According to r²SCAN, Ru incorporated on the C sublattice (Ru_C) in 3C-carborundum (space group F-43m) (zero net charge) has a distance from Ru to Si (the 4 nearest Si) of 2.17 Å and a stretching force constant between Ru and Si (the 4 nearest Si) of 19.6 eV/Å².